DFT results

Within LDA, TiNb2Mo (110) (No. 225) (film 9.1 angstroms in thickness) (remark: doubtful: it includes the strain energy of another functional's geometry) is found to have a specific surface energy of 2.42 J/m2. Within HSE06, a S-on-N substitution (site 4 of 4) in Ti5VN3 (No. 65) (substitution level 1/12) is found to have a ΔE_sub of 2.51 eV. Sn4SeS3Te4 (No. 8) was studied in r2SCAN+rVV10, where its near-Fermi-level density of states (DOS, window half-width ≈ 0.4 eV) equals 0.244 states/eV per atom and its mixing energy relative to SnSTe and SnSeTe in the P21/m structure equals 0.735 meV per atom. Ga2BiSbO8 (Cmmm) was studied in N12 (remark: doubtful: it includes the strain energy of another functional's geometry), where its E_f equals -1.46 eV per atom.